{"formula": "(101)-oriented α-cristobalite SiO2 with a single-silanol surface concentration of 4.9 × 10¹⁴ cm⁻²", "case": "O atom (in C3H11HfO3Si; bonded to H and Hf; accepting an H bond from O; one of 2 alike) of the adsorbed product of the step Hf-O-H* + SiMe3(NMe2) → Hf-O-SiMe3* + HNMe2 (earlier: HfCl4 binds at O-H and loses Cl as HCl, then H2O replaces the grafted group's Cl with OH, releasing HCl (three times)), θ = 0.61 nm⁻²", "xc": "HSE06 ΔSCF on r2SCAN+rVV10 geometries", "remark": "not checked against measurements; the product may have lower forms", "O 1s BE shift from O with 2 bonded H neighbors in H2O vapor [eV]": -2.27}
{"formula": "amorphous indium gallium zinc oxide with an atomic ratio of In:Ga:Zn = 3:1:1", "case": "O atom (of a hydroxyl; neighbours In at 2.12 Å (which has 7 O), In at 2.18 Å (6 O); H at 0.992 Å; 0.99 Å from the defect) at interstitial H (charge +1; as a hydroxyl; nearest metals In at 2.4 Å, In at 2.8 Å, Zn at 2.8 Å, In at 2.8 Å and In at 2.9 Å)", "xc": "r2SCAN ΔSCF", "remark": "a learned potential made the glass; without the cell's charged background, about 0.2 eV higher per unit of positive charge", "O 1s chemical shift in binding energy, referenced to the average of all O sites in the defect-free film [eV]": 0.97}
{"formula": "SiO2/GaN (polar faces)", "case": "O atom (bonded to 3 Si at 1.75 to 1.82 Å; 4.6 Å from the defect's centre; 4.4 Å into the amorphous SiO2 from the interface at the Ga face (0001) of GaN) at an O vacancy (charge +2; 3.6 Å into the amorphous SiO2 from the interface at the Ga face (0001) of GaN) in a stack", "xc": "HSE06 ΔSCF", "remark": "atoms' shifts narrowly missed their lab check; one small model of the interface; atoms move off their sites", "XPS binding-energy shift of O 1s from the same atom's defect-free value [eV]": 3.00}
{"formula": "Si", "case": "O–Te complex (O_{i}–Te_{Si}), charge 0, atom: O with 2 Si at 1.60 to 1.63 Å, part of the defect", "xc": "r2SCAN ΔSCF", "remark": "such values missed their lab check; one k-point can split like atoms by about 0.3 eV; less sure, as charge may have moved towards the hole", "ΔEB(O 1s) relative to O_i (q = 0) [eV]": 0.40, "core-hole screening contribution to the O 1s binding-energy shift with respect to the oxygen interstitial with charge 0 [eV]": -0.03}
{"formula": "amorphous In-Ga-Zn oxide (In:Ga:Zn = 5:1:6)", "case": "O atom (neighbours Zn at 1.97 Å (which has 5 O), In at 2.04 Å (6 O), In at 2.15 Å (5 O), Zn at 2.41 Å (5 O)), defect-free, quenched sample 4", "xc": "HSE06 ΔSCF on r2SCAN geometries", "remark": "not checked against measurements; a learned potential made the glass", "O 1s chemical shift in binding energy, referenced to the average of all O sites in the defect-free film [eV]": 0.00}
{"formula": "amorphous indium gallium zinc oxide with an atomic ratio of In:Ga:Zn = 1:3:2", "case": "O atom (neighbours Ga at 1.83 Å (which has 4 O), Ga at 1.87 Å (4 O), Zn at 1.95 Å (3 O); 3.08 Å from the defect) at interstitial H (charge -1; as H on metal; nearest metals Zn at 1.7 Å, Zn at 1.7 Å, Ga at 2.8 Å, Ga at 3.0 Å and Ga at 3.4 Å)", "xc": "LAK ΔSCF on r2SCAN geometries", "remark": "not checked against measurements; a learned potential made the glass; usually not the lowest form at this charge; without the cell's charged background, about 0.2 eV higher per unit of positive charge", "O 1s chemical shift in binding energy, referenced to the average of all O sites in the defect-free film [eV]": 0.27}
{"formula": "A-type La2O3", "case": "Sb on the La site (Sb_{La}), charge -2, on the O site with 4 La at 2.37 to 2.45 Å, atom: O with 5 La at 2.37 to 2.88 Å and 2 O at 2.89 to 3.00 Å, 3.0 Å from the defect", "xc": "PBEsol ΔSCF on r2SCAN geometries", "remark": "such values missed their lab check", "oxygen 1s core-electron binding energy minus its value at the same site in the defect-free lattice [eV]": -0.39, "O 1s XPS chemical shift vs. the mean of all oxygen sites in the defect-free crystal [eV]": -0.65}
{"formula": "amorphous indium gallium oxide with an atomic In:Ga ratio of 1:1", "case": "O atom (of a hydroxyl; neighbours Ga at 1.88 Å (which has 4 O), Ga at 2.12 Å (5 O), In at 2.39 Å (6 O); H at 0.999 Å; 1.0 Å from the defect) at interstitial H (charge +1; as a hydroxyl; nearest metals Ga at 2.3 Å, Ga at 2.3 Å, Ga at 2.5 Å, Ga at 2.9 Å and In at 3.2 Å)", "xc": "HSE06 ΔSCF on r2SCAN geometries", "remark": "a learned potential made the glass; without the cell's charged background, about 0.2 eV higher per unit of positive charge", "O 1s chemical shift in binding energy, referenced to the average of all O sites in the defect-free film [eV]": 1.42}
{"formula": "amorphous Al2O3 on an amorphous SiO2 substrate", "case": "O atom (bonded to 2 Si at 1.60 to 1.61 Å with an angle of 141°; 6.3 Å into the amorphous SiO2 from the interface) in a stack", "xc": "r2SCAN ΔSCF on HSE06 geometries", "remark": "atoms' shifts narrowly missed their lab check; one small model of the interface; includes this model's interface dipole", "O 1s CLS vs. mean BE inside a-Al2O3 [eV]": 0.79}
{"formula": "ZnO", "case": "Bi on the Zn site (Bi_{Zn}), charge +1, atom: O with 3 Zn at 1.99 to 2.01 Å and 1 Bi at 2.21 Å, 2.2 Å from the defect", "xc": "HSE06 ΔSCF on r2SCAN geometries", "remark": "such values missed their lab check", "O 1s core-level shift relative to the perfect crystal [eV]": 0.42}
{"formula": "SiO2/Si(001) stack (structure 4)", "case": "O atom (bonded to 2 Si at 1.61 Å with an angle of 142°; 2.5 Å into the amorphous SiO2 from the interface) in a stack", "xc": "PBEsol ΔSCF on HSE06 geometries", "remark": "atoms' shifts narrowly missed their lab check; one small model of the interface", "O 1s CLS vs. mean BE inside a-SiO2 [eV]": -0.26, "O 1s binding energy shift without final-state screening, measured from the average line inside the amorphous SiO2 [eV]": 0.02, "final-state term of ΔEB(O 1s) relative to the mean line inside the a-SiO2 [eV]": -0.28}
{"formula": "amorphous InGaZnO4 of low density (5.24 g/cm³)", "case": "O atom (of a hydroxyl; neighbours Ga at 1.85 Å (which has 4 O), Zn at 2.04 Å (3 O); H at 0.984 Å; 0.98 Å from the defect) at interstitial H (charge -1; as a hydroxyl; nearest metals Ga at 2.3 Å, Zn at 2.6 Å, Ga at 2.7 Å, Ga at 3.0 Å and In at 3.6 Å)", "xc": "HSE06 ΔSCF on r2SCAN geometries", "remark": "a learned potential made the glass; metals trap two of the electrons, and in HSE06 such forms are almost never as stable as charge +1; without the cell's charged background, about 0.2 eV higher per unit of positive charge", "O 1s chemical shift in binding energy, referenced to the average of all O sites in the defect-free film [eV]": 1.55}
{"formula": "Al2O3 on As-terminated In0.5Ga0.5As(001)", "case": "O atom (bonded to 3 Al at 1.76 to 1.88 Å; 4.9 Å into the amorphous Al2O3 from the interface) in a stack", "xc": "PBEsol ΔSCF on HSE06 geometries", "remark": "atoms' shifts narrowly missed their lab check; one small model of the interface; the alloy is an ordered stand-in", "O 1s CLS vs. mean BE inside a-Al2O3 [eV]": -0.57, "O 1s binding energy shift without final-state screening, measured from the average line inside the amorphous Al2O3 [eV]": -0.54, "final-state term of ΔEB(O 1s) relative to the mean line inside the a-Al2O3 [eV]": -0.03}
{"formula": "amorphous Al2O3 layer between (110)-oriented tungsten electrodes with an additional 6.2 oxygen atoms per square nanometre", "case": "O atom (bonded to 2 Al at 1.79 to 1.93 Å and 2 W at 2.25 to 2.27 Å; 1.9 Å into the amorphous Al2O3 from the electrode's outer plane) in a stack", "xc": "LAK ΔSCF on r2SCAN geometries", "remark": "atoms' shifts narrowly missed their lab check; one small model of the interface; the stack has a lower, rebuilt form; the shift's zero is unsure by a few tenths of an eV", "O 1s binding energy shift relative to the average in amorphous Al2O3 at 3 to 5.5 Å from the metal [eV]": -1.02}
{"formula": "O-covered Mo(110) (0.50 ML, threefold sites, 2×1)", "case": "O atom (bonded to H and C; donating an H bond to O) of intact adsorbed HCOOH, θ = 0.89 nm⁻²", "xc": "RPBE ΔSCF on r2SCAN+rVV10 geometries", "remark": "not checked against measurements; at best metastable, as a reacted form is lower", "binding-energy shift ΔEb of the O 1s photoemission peak after adding the work function of the surface without adsorbates, taking O attached to H and C in gas-phase HCOOH as zero [eV]": -2.55}
{"formula": "amorphous indium gallium zinc oxide with an atomic ratio of In:Ga:Zn = 2:3:1", "case": "O atom (of those within 4 Å) whose 1s level changes most at interstitial H (charge -1)", "xc": "HSE06 ΔSCF on r2SCAN geometries", "remark": "not checked against measurements; a learned potential made the glass; without the cell's charged background, about 0.2 eV higher per unit of positive charge; some sites include a lasting rearrangement of the glass; most sites probably have a lower form", "ΔEB(O 1s) relative to the O average in the defect-free film (mean of 8 sites) [eV]": -0.50, "XPS binding-energy shift of O 1s from the oxygen average in the defect-free film (lowest value among 8 sites) [eV]": -1.24, "O 1s BE shift vs. the defect-free film's O mean (highest of 8 sites) [eV]": 0.18}
{"formula": "amorphous indium zinc oxide with an atomic In:Zn ratio of 1:1", "case": "O atom (neighbours Zn at 1.93 Å (which has 4 O), Zn at 1.96 Å (4 O), Zn at 2.01 Å (4 O), In at 2.22 Å (6 O)), quenched structure 3, no defects", "xc": "LAK ΔSCF on r2SCAN geometries", "remark": "not checked against measurements; a learned potential made the glass", "O 1s chemical shift in binding energy, referenced to the average of all O sites in the defect-free film [eV]": -0.17}
{"formula": "pristine Ru(0001)", "case": "O atom (bonded to C, and to 2 Ru of the surface) of intact adsorbed MeCHO, θ = 0.99 nm⁻²", "xc": "RPBE ΔSCF on r2SCAN+rVV10 geometries", "remark": "not checked against measurements; at best metastable, as a reacted form is lower", "core-level O 1s binding-energy shift (relative to O bonded to C in gaseous MeCHO, after adding the adsorbate-free surface's work function) [eV]": -2.59}
{"formula": "amorphous indium gallium zinc oxide with an atomic ratio of In:Ga:Zn = 1:3:6", "case": "O atom (neighbours Zn at 1.97 Å (which has 4 O), Zn at 2.00 Å (4 O), In at 2.03 Å (5 O); 2.81 Å from the defect) at an O vacancy (charge 0; the missing O was bonded to 1 In, 2 Ga and 1 Zn; nearest metals Ga at 1.6 Å, Ga at 1.7 Å, Zn at 1.8 Å, In at 2.8 Å and Ga at 3.2 Å)", "xc": "r2SCAN ΔSCF", "remark": "not checked against measurements; a learned potential made the glass", "O 1s chemical shift in binding energy, referenced to the average of all O sites in the defect-free film [eV]": -0.69}
{"formula": "HfZrO4", "sg": "Pc", "case": "C on O's site next to Mg on Hf's site, polar orthorhombic phase, Hf and Zr in alternate (001) planes, charge +2, on the O site with 2 Hf at 2.04 to 2.13 Å and 1 Zr at 2.17 Å, atom: O with 1 C at 1.30 Å, 1 Mg at 2.12 Å, 1 Zr at 2.38 Å and 1 Hf at 2.89 Å, 1.3 Å from the defect", "xc": "HSE06 ΔSCF on r2SCAN geometries", "remark": "such values missed their lab check", "oxygen 1s core-electron binding energy minus its value at the same site in the defect-free lattice [eV]": 3.04, "O 1s XPS chemical shift vs. the mean of all oxygen sites in the defect-free crystal [eV]": 2.80}
{"formula": "amorphous indium gallium zinc oxide with an atomic ratio of In:Ga:Zn = 1:2:1", "case": "hydroxyl's O at interstitial H (charge -1; with two electrons trapped on metals)", "xc": "r2SCAN ΔSCF", "remark": "a learned potential made the glass; without the cell's charged background, about 0.2 eV higher per unit of positive charge; some sites may ionize in a larger cell; most sites include a lasting rearrangement of the glass; most sites are probably less stable than at charge +1", "ΔEB(O 1s) relative to the O average in the defect-free film (mean of 16 sites) [eV]": 0.99, "XPS binding-energy shift of O 1s from the oxygen average in the defect-free film (lowest value among 16 sites) [eV]": -0.06, "O 1s BE shift vs. the defect-free film's O mean (highest of 16 sites) [eV]": 1.95, "average O 1s binding energy of the 3 sites bonded to 1 Ga and 1 Zn minus the average for O in the defect-free film [eV]": 0.93, "average O 1s binding energy of the 5 sites bonded to 1 In and 1 Ga minus the average for O in the defect-free film [eV]": 0.77}
{"formula": "amorphous indium gallium zinc oxide with an atomic ratio of In:Ga:Zn = 5:1:3", "case": "O atom (neighbours Zn at 1.91 Å (which has 4 O), Zn at 1.99 Å (5 O), In at 2.13 Å (5 O), Zn at 2.35 Å (5 O)), quenched structure 2, no defects", "xc": "r2SCAN ΔSCF", "remark": "not checked against measurements; a learned potential made the glass", "O 1s chemical shift in binding energy, referenced to the average of all O sites in the defect-free film [eV]": -0.20}
{"formula": "rhombohedral LaAlO3", "sg": "R-3c", "case": "N on the O site (N_{O}), charge +3, atom: O with 1 N at 1.51 Å, 1 Al at 1.96 Å and 3 La at 2.47 to 2.85 Å, 1.5 Å from the defect", "xc": "PBEsol ΔSCF on r2SCAN geometries", "remark": "such values missed their lab check", "O 1s core-level shift relative to the perfect crystal [eV]": 2.52}
{"formula": "model 3 of SiO2 on polar 4H-SiC surfaces", "case": "O atom (bonded to 2 Si at 1.57 to 1.58 Å with an angle of 156°; 3.8 Å from the defect's centre; 2.8 Å into the amorphous SiO2 from the interface at the Si face (0001) of 4H-SiC) at a Si dangling bond (backed by three C) with added F (charge 0; 0.1 Å into the amorphous SiO2 from the interface at the Si face (0001) of 4H-SiC) in a stack", "xc": "r2SCAN ΔSCF on HSE06 geometries", "remark": "atoms' shifts narrowly missed their lab check; one small model of the interface", "XPS binding-energy shift of O 1s from the same atom's defect-free value [eV]": -0.04}